Simulation summary

Q: What does hybrid DFT (HSE06) give for tetragonal tungsten sulfide (WS) in I4₁md, no. 109?
A: The lowest optical phonon at the zone centre (negative if imaginary) is 34.65 cm⁻¹.

Q: What does hybrid DFT (HSE06) give for KHI2 in R-3m?
A: The formation energy is -0.9 eV/atom.